Compound & Symmetry & Case & Method & Result \\
\hline
Mn$_2$CoB$_2$ & Cmmm & Al atom occupying a Co lattice site, 1 in 6 & DFT-r2SCAN & D(E) averaged from about 0.4 eV below to about 0.4 eV above E$_F$ 0.364 states/eV per atom; spin polarization P close to the Fermi level 28.80 %; net spin magnetization integrated over the cell 40.57 Bohr magnetons; highest spin magnetic moment among all atomic sites 2.907 Bohr magnetons \\
Sc5Ru4Ga & P4/mmm & Zn substituting for Ga, 1 in 4 & DFT-PBEsol & D(E) averaged from about 0.4 eV below to about 0.4 eV above E$_F$ 0.708 states/eV per atom \\
cubic Laves phase ScIr$_2$ & - & neutral Ir antisite on the Sc site, 24-atom cell & DFT (LDA) & D(E) averaged from about 0.4 eV below to about 0.4 eV above E$_F$ 0.920 states/eV per atom \\
Ge2 Mo1 Si2 Ta1 & No. 38 & - & BLYP & D(E) averaged from about 0.4 eV below to about 0.4 eV above E$_F$ 0.298 states/eV per atom \\
Hf$_2$NbSiC$_4$ & Pmc2$_1$ & - & mBEEF & D(E) averaged from about 0.4 eV below to about 0.4 eV above E$_F$ 0.325 states/eV per atom \\
Mg$_9$In$_2$Al & P4/mmm & neutral interstitial N, 48-atom cell & DFT-r2SCAN & D(E) averaged from about 0.4 eV below to about 0.4 eV above E$_F$ 0.383 states/eV per atom \\
HfZr$_6$In & P$\bar{6}$m2 & Ta atom occupying a Zr lattice site (site 1 of 2), 16.7% Ta & HSE12s & D(E) averaged from about 0.4 eV below to about 0.4 eV above E$_F$ 0.741 states/eV per atom \\
TaMo4CN4 & P3m1 & O substituting for C, 1 in 4 & DFT-r2SCAN & D(E) averaged from about 0.4 eV below to about 0.4 eV above E$_F$ 0.428 states/eV per atom \\
Zr$_6$B$_3$N$_2$ & C2/m & - & AM05 & D(E) averaged from about 0.4 eV below to about 0.4 eV above E$_F$ 0.454 states/eV per atom \\
Sr$_3$Zn$_{11}$ & Immm & - & DFT-PBEsol & D(E) averaged from about 0.4 eV below to about 0.4 eV above E$_F$ 0.411 states/eV per atom \\
Y$_2$CuZnAs$_2$O$_2$ & P$\bar{4}$m2 & Ga atom occupying a Zn lattice site, 1 in 4 & DFT-PBEsol & D(E) averaged from about 0.4 eV below to about 0.4 eV above E$_F$ 0.183 states/eV per atom \\
WCrCo$_2$ & P4/mmm & Ta atom occupying a W lattice site, 1 in 8 & DFT-PBEsol & D(E) averaged from about 0.4 eV below to about 0.4 eV above E$_F$ 0.956 states/eV per atom \\
Ag$_5$ZnSb & P4/mmm & Li atom occupying a Zn lattice site, 1 in 4 & r²SCAN+rVV10 & D(E) averaged from about 0.4 eV below to about 0.4 eV above E$_F$ 0.339 states/eV per atom \\
YSi$_3$ & I4/mmm & Mo atom occupying an Y lattice site (site 2 of 2), 6.25% Mo & DFT-r2SCAN & D(E) averaged from about 0.4 eV below to about 0.4 eV above E$_F$ 0.333 states/eV per atom \\
SrRuAgP & P4/nmm & neutral Ru vacancy, 32-atom cell & r²SCAN-L & D(E) averaged from about 0.4 eV below to about 0.4 eV above E$_F$ 0.454 states/eV per atom \\
Zr$_4$Ag & I4/mmm & - & DFT-PBEsol & D(E) averaged from about 0.4 eV below to about 0.4 eV above E$_F$ 0.953 states/eV per atom \\